DFT results

reaction Al(CH3)3* → Al(CH3)2* + CH3* on Ru(10-15) precovered with 2.4 Me-amd per nm², 1.69 nm² cell, Me-amd: N,N'-dimethylacetamidinate
functional: harmonic transition-state theory on r²SCAN+rVV10//rev-vdW-DF2
remark: the same calculation in rev-vdW-DF2 missed its lab check on clean surfaces' barriers; an adsorbed state may be short-lived; it may split as it lands; the barrier may be far too high, as the path may not begin at the reactant's lowest pose; may be too fast, as any rise to the separated fragments isn't counted
decadic logarithm of the forward rate coefficient in s⁻¹ at 200 °C: 7.5
decadic logarithm of the forward rate coefficient in s⁻¹ at 300 °C: 8.4
decadic logarithm of the forward rate coefficient in s⁻¹ at 400 °C: 9.1

reaction AlH3(N(CH3)3)* → AlH3* + N(CH3)3* on Rh(111) precovered with 1.3 hfac per nm², 1.57 nm² cell, hfac: hexafluoroacetylacetonate
functional: harmonic transition-state theory on rev-vdW-DF2
remark: this method missed its lab check on clean surfaces' barriers; it may split as it lands; only an estimate, as no saddle converged; may be too fast, as any rise to the separated fragments isn't counted
decadic logarithm of the forward rate coefficient in s⁻¹ at 200 °C: -12.4
decadic logarithm of the forward rate coefficient in s⁻¹ at 300 °C: -7.7
decadic logarithm of the forward rate coefficient in s⁻¹ at 400 °C: -4.3

bond scission of adsorbed BHF that gives BF* and H* on iridium (100)
functional: harmonic transition-state theory on r²SCAN+rVV10//rev-vdW-DF2
remark: the same calculation in rev-vdW-DF2 missed its lab check on barriers; the saddle is mainly another motion than the bond's breaking
decadic logarithm of the forward rate coefficient in s⁻¹ at 200 °C: 12.2
decadic logarithm of the forward rate coefficient in s⁻¹ at 300 °C: 12.2
decadic logarithm of the forward rate coefficient in s⁻¹ at 400 °C: 12.2
log₁₀(k_−1/s⁻¹), reverse step, per site with θ = 1 for each reacting adsorbate, T = 300 °C: -4.1

dissociation of adsorbed SiHCl2 into adsorbed SiHCl and Cl on Si/Ti-terminated C54 TiSi2(131) (a < b < c setting)
functional: harmonic transition-state theory on optB88-vdW//rev-vdW-DF2
remark: the same calculation in rev-vdW-DF2 missed its lab check on barriers; no saddle, as the path falls straight to the products
decadic logarithm of the forward rate coefficient in s⁻¹ at 200 °C: 12.4
decadic logarithm of the forward rate coefficient in s⁻¹ at 300 °C: 12.4
decadic logarithm of the forward rate coefficient in s⁻¹ at 400 °C: 12.3
log₁₀(k_−1/s⁻¹), reverse step, per site with θ = 1 for each reacting adsorbate, T = 300 °C: 4.3

the reaction Al(C2H5)2(Cp)* → Al(C2H5)(Cp)* + C2H5* on Al-terminated RuAl(100)
functional: harmonic transition-state theory on RPBE//rev-vdW-DF2
remark: an adsorbate's ring lies on the surface, and has nearly left its metal
decadic logarithm of the forward rate coefficient in s⁻¹ at 200 °C: 3.8
decadic logarithm of the forward rate coefficient in s⁻¹ at 300 °C: 5.4
decadic logarithm of the forward rate coefficient in s⁻¹ at 400 °C: 6.5

dissociation of adsorbed MoO2F2 into adsorbed MoOF2 and O on NH-precovered Mo(110) (10.7 NH per nm²), A = 1.12 nm²
functional: harmonic transition-state theory on r²SCAN+rVV10//rev-vdW-DF2
remark: the same calculation in rev-vdW-DF2 missed its lab check on clean surfaces' barriers; the layer rearranges into a higher form than its reference, and a lower one may exist; the barrier may be too high, as the path starts above the reactants' lowest state; the saddle has no imaginary mode on a rigid slab; the saddle is mainly another motion than the bond's breaking; may be too fast, as any rise to the separated fragments isn't counted
decadic logarithm of the forward rate coefficient in s⁻¹ at 200 °C: 3.9
decadic logarithm of the forward rate coefficient in s⁻¹ at 300 °C: 5.4
decadic logarithm of the forward rate coefficient in s⁻¹ at 400 °C: 6.5

AlCl3(ads) → AlCl2(ads) + Cl(ads) on iPr-dad-precovered (1.2 nm⁻²) Al/Ni-terminated NiAl(110), 1.64 nm² cell, iPr-dad: 1,4-diisopropyl-1,4-diazabutadiene
functional: harmonic transition-state theory on r²SCAN+rVV10//rev-vdW-DF2
remark: the same calculation in rev-vdW-DF2 missed its lab check on clean surfaces' barriers; may be too fast, as any rise to the separated fragments isn't counted
decadic logarithm of the forward rate coefficient in s⁻¹ at 200 °C: 9.2
decadic logarithm of the forward rate coefficient in s⁻¹ at 300 °C: 9.9
decadic logarithm of the forward rate coefficient in s⁻¹ at 400 °C: 10.4
log10 of the reactive sticking coefficient at 300 °C, neglecting site blocking by the layer: 0.0

Al(C2H5)2Cl* → Al(C2H5)2* + Cl* on Al/Cu-terminated θ-CuAl2(101)
functional: harmonic transition-state theory on r²SCAN+rVV10//rev-vdW-DF2
remark: the same calculation in rev-vdW-DF2 missed its lab check on barriers
decadic logarithm of the forward rate coefficient in s⁻¹ at 200 °C: 11.5
decadic logarithm of the forward rate coefficient in s⁻¹ at 300 °C: 11.7
decadic logarithm of the forward rate coefficient in s⁻¹ at 400 °C: 11.8
log₁₀(k_−1/s⁻¹), reverse step, per site with θ = 1 for each reacting adsorbate, T = 300 °C: 12.3
base-10 logarithm of the reactive sticking coefficient at 300 °C: 0.0